First-principles data

optB88-vdW//r²SCAN+rVV10 gives the reaction [C2H3O2]* + Ru(EtCp)2 → EtCp* + [C2H3O2]Ru(EtCp)* (Ru(EtCp)2 = bis(ethylcyclopentadienyl)ruthenium) at a full inhibitor layer of acetic acid (bound by AcOH + OH* → C2H3O2* + H2O; 5.4 per nm²) on amorphous Al2O3 with 7.2 OH per nm² (1.11 nm² cell) (remark: not checked against measurements; from a constrained structure, not a true saddle; one patch of a glass that a learned potential made; the reference layer relaxed to a lower form; the slab has a lower form) a transition-state energy relative to the separated reactants of 4.08 eV. rev-vdW-DF2//r²SCAN+rVV10 predicts that the reaction Ru(tmm)(CO)3 → Ru(tmm)(CO)2* + CO (Ru(tmm)(CO)3 = tricarbonyl(trimethylenemethane)ruthenium) at a full inhibitor layer of benzotriazole (bound by benzotriazole + OH* → C6H4N3* + H2O; 2.1 per nm²) on amorphous SiO$_2$ film surface with an areal OH density of 4.1/nm² (A = 1.45 nm² per cell) (remark: not checked against measurements; an unconfirmed saddle; one patch of a glass that a learned potential made; the slab has a lower form) has a transition-state energy relative to the separated reactants of 1.55 eV, an activation energy from the adsorbed state of 2.26 eV and a ΔE$_{TS}$ = E$_{TS}$(with inhibitor) − E$_{TS}$(without inhibitor), best site on each surface of 0.47 eV.